Crystal  Space group  Case  Method  Result
GeSi$_{2}$C$_{2}$Sn  P3m1  V$_{Ge}$ (q = 0) defect, supercell of 24 atoms  DFT (r2SCAN)  average outward displacement of the defect's nearest neighbors -0.395 Å; largest displacement of a host atom 0.447 Å
GaBP$_{2}$  R3m  Si$_{Ga}$ defect, 1 out of 7  r2SCAN+D3(BJ)  unit cell dimension a 3.484 Å; length of lattice vector c 17.57 Å; average distance from the impurity site to the 4 nearest atoms 2.209 Å; atomic volume change ΔΩ/Ω$_{0}$ -1.454 %